First-principles data

* SiO₂/GaN(11̄00), Ga atom (bonded to 1 O at 1.87 Å and 3 N at 1.92 to 2.07 Å; 2.8 Å from the defect's centre; 1.6 Å into the GaN from the interface) at an N vacancy with added 2 H (charge 0; spin moment 1 μB; 0.3 Å into the amorphous SiO2 from the interface) in a stack: HSE06 (remark: one small model of the interface; atoms move off their sites; a lower structure may be missing) intrinsic-atomic-orbital (IAO) charge of Ga (ground state) 0.94 e